Computed values

bare Pt(111) substrate, ordered monolayer of the sulfonic acid C4H10O3S (R-SO3H → RSO3* + ½ H2, R = butyl), areal density 4.28 nm⁻², 2-molecule supercell by BEEF-vdW on rev-vdW-DF2 geometries (remark: not checked against measurements) → bare-substrate work function 5.92 eV